Calculated properties

With PW6B95-D3(BJ)//ωB97X-D3(BJ), we obtain for TiH(CH3)Cl2 + SiH4 → TiH2(CH3)Cl + SiH3Cl (gas-phase ligand exchange) (remark: not checked against measurements) a reaction enthalpy at 298 K of 121.9 kJ/mol.

Calculations on CoAl grown by thermal ALD on Al/Co-terminated CoAl(110) with sequential pulses of Co(Me-AMD)2, Al(CH3)3 and finally H2 (doses: 10 Pa for 2 s then 100 Pa for 10 s then 100 Pa for 10 s, with 5 s purges, Me-amd: N,N'-dimethylacetamidinate) with a mean-field microkinetic model on RPBE//rev-vdW-DF2 (worse than guessing on published processes) (remark: this model missed its lab check; the model has no sink for the precursor's carbon, so any that stays limits growth; no growth of CoAl, with solid C favoured; that may be false, as this functional puts deposition too far uphill) yield a net Al growth per cycle (200 °C) of 0.014 atoms/nm² and a net Co growth per cycle (200 °C) of 0.014 atoms/nm².

With transition-state theory on PBEsol, we obtain for a single F adatom on W(100) (remark: the same calculation in r2SCAN+rVV10 missed its lab check on barriers; the prefactor is assumed, and may be tenfold off; only a scale, as the barrier is under 3 kT) a rate per path of hopping in the easiest direction (250 °C) of 5.8e+11 s⁻¹ and a rate per path of hopping in the easiest direction (400 °C) of 1.4e+12 s⁻¹.

Calculations on a nearest-neighbor Ge_Al–O_N pair in AlN (charge 0, Cs symmetry, atom: the defect's O, with 3 Al as neighbours) with RPBE at r²SCAN's lattice yield a single-atom (Einstein) wavenumber (stiffest axis, with all other atoms held) of 621 cm-1.